| crystal | space group | method | magnetization M [μB per atom] |
|---|---|---|---|
| Ca5MgP4 | P21/m, No. 11 | r2SCAN+rVV10 | 0.0 |